Simulation summary

Formula & Case & Method & Remark & Result \\
\hline
clean Ir(111) surface & Cl atom (bonded to Hf) of intact adsorbed HfCl4, coverage 0.98 per nm² & r²SCAN ΔSCF on r²SCAN+rVV10 geometries & not checked against measurements & initial-state component of the Cl 2p3/2 binding energy shift with respect to Cl bound to Hf in gaseous HfCl4, vacuum-referenced by adding the adsorbate-free surface's work function -0.49 eV \\
Mo(110), with half a layer of O in threefold hollows (2×1) & Cl atom (bonded to Mo; Cl-Mo 2.26 Å) of intact adsorbed MoCl5, coverage 0.89 per nm² & r²SCAN ΔSCF on r²SCAN+rVV10 geometries & not checked against measurements; partly dissociated, with a bond stretched by over 18%; at best metastable, as a reacted form is lower & initial-state component of the Cl 2p3/2 binding energy shift with respect to Cl bound to H in gaseous HCl, vacuum-referenced by adding the adsorbate-free surface's work function -0.34 eV \\
fully H-covered Si(110) (one terminal H per top Si) & Cl atom (in Cl2HMoO2; bonded to Mo; one of 2 alike) of reacted MoO2Cl2 (turned into Cl2HMoO2 (with H from the slab, on Si)), coverage 0.80 per nm² & r²SCAN ΔSCF on r²SCAN+rVV10 geometries & not checked against measurements; other products may be lower & Cl 2p3/2 BE shift, initial-state part (reference: Cl bonded to Mo in gas-phase MoO2Cl2) -1.25 eV \\
hydroxylated α-Al2O3(0001), with 15.3 bridging OH per nm² & Cl atom (bonded to Mo; one of 3 alike) of intact adsorbed MoOCl4, coverage 0.73 per nm² & r²SCAN ΔSCF on r²SCAN+rVV10 geometries & not checked against measurements; a bond of the surface opens & Cl 2p3/2 BE shift, initial-state part (reference: Cl bonded to Mo in gas-phase MoOCl4) -1.74 eV \\